We ran r²SCAN+rVV10 on C₂₄H₁₀N₂Na₂O₁₈Zn₄ (C2/m, monoclinic) and found that its nearest neighbours (Na–O) is 2.30 Å. We ran r2SCAN on Y3RhSn3Ge2 (P-62m) and found that its nearest neighbours (Rh–Sn) is 2.77 Å, its nearest neighbours (Sn–Ge) is 2.89 Å and its nearest neighbours (Y–Rh) is 3.03 Å. We ran r2SCAN on RbAg2ZnF5 (Immm) and found that its nearest neighbours (Zn–F) is 2.00 Å, its nearest neighbours (Ag–F) is 2.37 Å and its nearest neighbours (Rb–F) is 2.94 Å. When La₂Cu₆Si₃ (P6̄2m, hexagonal) is calculated with r2SCAN, the nearest neighbours (Cu–Si) is 2.35 Å and the nearest neighbours (La–Cu) is 3.08 Å.